Computed values

clean monoclinic ZrO2(-111) slab, surface Zr atom (bonded to 6 O, and to Cl of the adsorbate; 1.3 Å below the adsorbate-free surface's top heavy atom; one of 3 alike) beside reacted SiMe2Cl2 (split into C2H6ClSi (on O and Zr) and Cl (on Zr)), adsorption density 0.75 nm⁻² / HSE06 ΔSCF on r2SCAN+rVV10 geometries (remark: its lab check passed, but had no case like this; other products may be lower; less sure for a transition metal in a compound) / Zr 3d5/2 chemical shift referenced to the substrate's own Zr 3d5/2 line: 0.08 eV